Computed values

| crystal | symmetry | functional | formation enthalpy [eV per atom] |
|---|---|---|---|
| C1 Ga1 Mn1 V1 | #186 | DFT (PBEsol) | -0.38 |